Compound  Symmetry  Case  Theory  Result
monoclinic W2CoCl10  Cc  -  r2SCAN+U+rVV10  formation energy from the elements -1.00 eV/atom
SnS1−xTex (x = 0.9)  Pnma  random alloy  r2SCAN+rVV10  mean first-shell distance R for Sn–S pairs 2.65 Å; mean first-shell distance R for Sn–Te pairs 2.97 Å
ZnxMg1−xAl2O4 (x = 0.625)  Fd-3m  random alloy  DFT-r2SCAN  mean first-shell distance R for Zn–O pairs 1.95 Å; mean first-shell distance R for Mg–O pairs 1.94 Å
cubic LaAlO3  Pm-3m  (110) surface, ending in half a plane of O over LaAlO, from the bulk band edges  DFT-HSE06  CBM depth below vacuum 2.52 eV